We ran WC on Fe3Co3Pt2 (Pmmm) and found that its near-Fermi-level density of states (DOS, window half-width ≈ 0.2 eV) is 1.061 states/eV per atom, its electron spin polarization in an energy window around E_F is -42.80 % and its max. atomic spin moment m_s is 2.705 μ_B. We ran PBEsol+SOC on B2 RhAl (Pm-3m) (remark: doubtful) and found that its near-Fermi-level density of states (DOS, window half-width ≈ 0.2 eV) is 0.276 states/eV per atom and its mean magnitude of the group velocity on the Fermi surface is 4.828 10⁵ m/s. We ran PBEsol on ZrNbHf2Si4 (Pmmm) (keeping the ZrNbMo2Si4 lattice) and found that its near-Fermi-level density of states (DOS, window half-width ≈ 0.2 eV) is 0.507 states/eV per atom. When CuPt-ordered In2AsSb (-0.75% (10-10) biaxial strain) is calculated with PBEsol (remark: doubtful), the near-Fermi-level density of states (DOS, window half-width ≈ 0.2 eV) is 0.034 states/eV per atom. We ran PBE on Ba2FeTaO6 (P4/mmm) (+1.5% (001) biaxial strain) (remark: not the ground state) and found that its near-Fermi-level density of states (DOS, window half-width ≈ 0.2 eV) is 0.240 states/eV per atom, its electron spin polarization in an energy window around E_F is -54.92 %, its max. atomic spin moment m_s is 3.612 μ_B, its elastic strain energy is 5.162 meV per atom and its avg. in-plane stress (+ = tension) is 4.058 GPa. We ran PBE+rVV10L on Mo3CrN4 (P-3m1) and found that its near-Fermi-level density of states (DOS, window half-width ≈ 0.2 eV) is 0.569 states/eV per atom. When CuGeO2 (P4/nmm) is calculated with PBEsol+U, the near-Fermi-level density of states (DOS, window half-width ≈ 0.2 eV) is 0.238 states/eV per atom. We ran PBE on InAuO (Cmme) (-2% biaxial strain in the (100) plane) and found that its near-Fermi-level density of states (DOS, window half-width ≈ 0.2 eV) is 0.087 states/eV per atom. We ran AM05 on MgCu2-type ZrV2 (+2.4% (001) biaxial strain) and found that its near-Fermi-level density of states (DOS, window half-width ≈ 0.2 eV) is 2.010 states/eV per atom, its elastic strain energy is 5.982 meV per atom and its avg. in-plane stress (+ = tension) is 2.227 GPa. We ran GFN1-xTB (tight binding) on NbMoS4 (P-6m2) ([11-20] axis strained uniaxially by -0.75%) and found that its near-Fermi-level density of states (DOS, window half-width ≈ 0.2 eV) is 0.737 states/eV per atom, its elastic strain energy is 0.300 meV per atom and its stress along the uniaxial loading direction (positive for tension) is -0.887 GPa. We ran r2SCAN on Cd4As2S (P3m1) (-3% (0001) biaxial strain) and found that its near-Fermi-level density of states (DOS, window half-width ≈ 0.2 eV) is 0.104 states/eV per atom. We ran PBEsol on WC-type MoP (under an applied pressure of 5 GPa) and found that its near-Fermi-level density of states (DOS, window half-width ≈ 0.2 eV) is 0.368 states/eV per atom and its mean magnitude of the group velocity on the Fermi surface is 6.508 10⁵ m/s. When IrCu2 (P-3m1) (-4.5% (0001) biaxial strain) is calculated with PBEsol, the near-Fermi-level density of states (DOS, window half-width ≈ 0.2 eV) is 0.546 states/eV per atom and the elastic strain energy is 99.19 meV per atom. We ran r2SCAN on Al4TeSeS2 (Fmm2) and found that its near-Fermi-level density of states (DOS, window half-width ≈ 0.2 eV) is 0.074 states/eV per atom. When NbTiSi2 (Cmmm) is calculated with LDA, the near-Fermi-level density of states (DOS, window half-width ≈ 0.2 eV) is 0.539 states/eV per atom. We ran optB88-vdW on SnGe (F-43m) (under an applied pressure of 4 GPa) and found that its near-Fermi-level density of states (DOS, window half-width ≈ 0.2 eV) is 0.036 states/eV per atom. When a sheet of MoSnS2Se2 is calculated with LDA, the near-Fermi-level density of states (DOS, window half-width ≈ 0.2 eV) is 0.587 states/eV per atom. When NbReS2Te2 (P-6m2) is calculated with PBE, the near-Fermi-level density of states (DOS, window half-width ≈ 0.2 eV) is 0.529 states/eV per atom. We ran LDA on Pt3SSe5 (R3) (+3% biaxial strain in the (0001) plane) (remark: doubtful) and found that its near-Fermi-level density of states (DOS, window half-width ≈ 0.2 eV) is 0.237 states/eV per atom. We ran PBE+D3(BJ) on HfTe2 (P-3m1) ([0001] axis strained uniaxially by -1.2%) and found that its near-Fermi-level density of states (DOS, window half-width ≈ 0.2 eV) is 0.294 states/eV per atom, its mean magnitude of the group velocity on the Fermi surface is 5.100 10⁵ m/s, its elastic strain energy is 0.747 meV per atom and its stress along the uniaxial loading direction (positive for tension) is -0.694 GPa. We ran PBE on MoReS3Te (P3m1) and found that its near-Fermi-level density of states (DOS, window half-width ≈ 0.2 eV) is 0.505 states/eV per atom, its max. atomic spin moment m_s is 0.000 μ_B and its electron spin polarization in an energy window around E_F is 10.82 %. We ran PBE on a 2D sheet of Mo2Nb2Se3Te5 and found that its near-Fermi-level density of states (DOS, window half-width ≈ 0.2 eV) is 0.441 states/eV per atom. When 1T-TiSe2 (+2% (0001) biaxial strain) is calculated with r²SCAN+D3(BJ), the near-Fermi-level density of states (DOS, window half-width ≈ 0.2 eV) is 0.214 states/eV per atom, the mean magnitude of the group velocity on the Fermi surface is 2.650 10⁵ m/s, the elastic strain energy is 6.906 meV per atom and the avg. in-plane stress (+ = tension) is 2.541 GPa. We ran r2SCAN on W7Mo (P-4m2) ([110] axis strained uniaxially by -1%) (remark: doubtful) and found that its near-Fermi-level density of states (DOS, window half-width ≈ 0.2 eV) is 0.349 states/eV per atom. When TiTa2NbC4 (Cmmm) is calculated with r2SCAN, the near-Fermi-level density of states (DOS, window half-width ≈ 0.2 eV) is 0.308 states/eV per atom. We ran LDA+SOC on rock-salt ZrN and found that its near-Fermi-level density of states (DOS, window half-width ≈ 0.2 eV) is 0.327 states/eV per atom and its mean magnitude of the group velocity on the Fermi surface is 10.28 10⁵ m/s. When Ti3ZrSi4 (Pmmm) (+1.6% biaxial strain in the (010) plane, other dimensions held) is calculated with PBEsol, the near-Fermi-level density of states (DOS, window half-width ≈ 0.2 eV) is 0.566 states/eV per atom, the elastic strain energy is 8.053 meV per atom and the avg. in-plane stress (+ = tension) is 5.186 GPa. When VCrH (Cm) is calculated with SCAN, the near-Fermi-level density of states (DOS, window half-width ≈ 0.2 eV) is 0.516 states/eV per atom and the mean magnitude of the group velocity on the Fermi surface is 3.239 10⁵ m/s. We ran r2SCAN on Nb2CN (P4/mmm) (+1% (001) biaxial strain) and found that its near-Fermi-level density of states (DOS, window half-width ≈ 0.2 eV) is 0.432 states/eV per atom, its mean magnitude of the group velocity on the Fermi surface is 8.142 10⁵ m/s and its avg. in-plane stress (+ = tension) is 6.673 GPa. We ran PBEsol on Hf2Ti3N5 (R-3m) ([0001] axis strained uniaxially by +0.8%) and found that its near-Fermi-level density of states (DOS, window half-width ≈ 0.2 eV) is 0.376 states/eV per atom, its elastic strain energy is 0.781 meV per atom and its stress along the uniaxial loading direction (positive for tension) is 3.036 GPa. We ran PBEsol on MnBi (P63/mmc) and found that its near-Fermi-level density of states (DOS, window half-width ≈ 0.2 eV) is 0.510 states/eV per atom, its electron spin polarization in an energy window around E_F is 2.27 % and its max. atomic spin moment m_s is 3.397 μ_B. In the lab, it shows an ordered moment of 3.95 μB (NiAs type, for Mn, neutron diffraction). When RhCu2Al3 (Fmm2) (under an applied pressure of 5 GPa) is calculated with PBEsol, the near-Fermi-level density of states (DOS, window half-width ≈ 0.2 eV) is 0.355 states/eV per atom.